Within optB88-vdW, ordered In2Se0.5S0.5 (No. 166) is found to have a DOS within ~0.4 eV of E_F of 0.329 states/eV per atom.